{"compound": "MgYCu", "space_group": "Pbcm", "system": "Au substituting for Mg, 1 in 8", "method": "r²SCAN+SOC", "mean density of states in a window of roughly ±0.4 eV centred on EF [states/eV per atom]": 0.629}
{"compound": "TiW3", "space_group": "#166", "system": "(0001) face, 4.6 Å slab", "method": "GGA-PBEsol", "surface energy [J/m2]": 3.56}
{"compound": "Cs2NiBr5", "space_group": "#107", "method": "HISS", "average electron effective mass [m0]": 1.65}
{"compound": "PbSn2CdTe4", "space_group": "#47", "method": "HSE", "calculated VBM–CBM gap [eV]": 0.00}
{"compound": "IrO2", "space_group": "P42/mnm", "system": "Sc substituting for Ir, 1 in 8", "method": "GGA-PBEsol", "mean density of states in a window of roughly ±0.4 eV centred on EF [states/eV per atom]": 0.472}
{"compound": "ordered Mg0.25Zn0.5Hg0.25Se0.5Te0.5", "space_group": "#6", "method": "MACE-MPA-0 (machine-learned potential)", "bulk elastic modulus [GPa]": 42}
{"compound": "Cd2HgZnTe4", "space_group": "R3m", "system": "Li substituting for Hg, 1 in 4", "method": "optB88-vdW", "remark": "doubtful: it includes the strain energy of another functional's geometry", "energy of substitution [eV]": -1.09}
{"compound": "Zr2TiPtS8", "space_group": "#10", "method": "PBEsol0", "median photon energy hν for optical transitions [eV]": 4.926}
{"compound": "Pd2CuSn4", "space_group": "#166", "method": "HSE", "mean density of states in a window of roughly ±0.2 eV centred on EF [states/eV per atom]": 0.308}
{"compound": "ZnAl2SiAs4", "space_group": "#121", "method": "HSE", "hole effective mass mh* harmonically averaged over directions [m0]": 0.269, "Voigt–Reuss–Hill shear modulus [GPa]": 45.54, "aggregate Young's modulus Y (VRH) [GPa]": 113.8, "C11 [GPa]": 118.0, "C12 [GPa]": 53.25, "C13 [GPa]": 55.43}
{"compound": "Ru2Co", "space_group": "#187", "system": "(11-20) face, 7.9 Å slab", "method": "HSE", "magnetic moment [μB/atom]": 1.20}
{"compound": "ScAuAl", "space_group": "P-62c", "system": "Pd substituting for Au (next to 6 Al and 3 Sc), 1 in 12", "method": "DFT-LDA", "remark": "doubtful: it includes the strain energy of another functional's geometry", "energy of substitution [eV]": -0.51}
{"compound": "CsRbZn2P2", "space_group": "P-3m1", "system": "Ba substituting for Cs, 1 in 4", "method": "DD-r²SCANH", "remark": "doubtful", "net spin magnetization integrated over the cell [Bohr magnetons]": 0.500, "maximum local spin moment [Bohr magnetons]": 0.022}
{"compound": "FeZn2", "space_group": "#63", "system": "(110) face, 10.2 Å slab", "method": "r²SCAN", "magnetic moment [μB/atom]": 0.85}
{"compound": "Nb2WSe2Te4", "space_group": "#156", "system": "neutral missing Nb atom (v_{Nb}) (site 1 of 2), 36-atom host supercell, chemical potentials taken from the elemental phases", "method": "PET-OMAD-S (machine-learned potential)", "remark": "doubtful: it includes the strain energy of another functional's geometry", "defect formation enthalpy ΔHf [eV]": 2.71}
{"compound": "ZnGa2S4", "space_group": "P-42m", "method": "r²SCAN", "a [Å]": 5.190, "unit-cell parameter c [Å]": 5.384}